Within r2SCAN+rVV10, a surface F atom (bonded to 3 Mg, and to Al of the adsorbate; 0.2 Å above the adsorbate-free surface's top heavy atom) beside intact adsorbed AlCl3 on fluorinated MgO(111), with 13.1 bridging F per nm² (coverage 1.09 × 10¹⁴ cm⁻²) is found to have a shortest F–Mg bond of 2.11 Å, a F-Mg bond length (max) of 2.12 Å and a substrate–adsorbate bond distance d(F–Al) of 2.03 Å.